| formula | case | theory | remark | result |
|---|---|---|---|---|
| bare Ru(0001) | reaction HfCl4 → HfCl3* + Cl* at a full inhibitor layer of pyridine (bound by pyridine → pyridine*; 2.5 per nm²), less one molecule per cell,, 1.57 nm² cell | r2SCAN+rVV10 | not checked against measurements; the inhibitors move aside, over an unknown barrier | reaction energy (from the separated reactants to the adsorbed products) -3.12 eV |
| reaction CH3C(CH2)CH2* + O* → tmm* + OH* on Mo(111) | tmm: trimethylenemethane | rev-vdW-DF2 | not checked against measurements | reaction energy (each species adsorbed separately) 0.19 eV |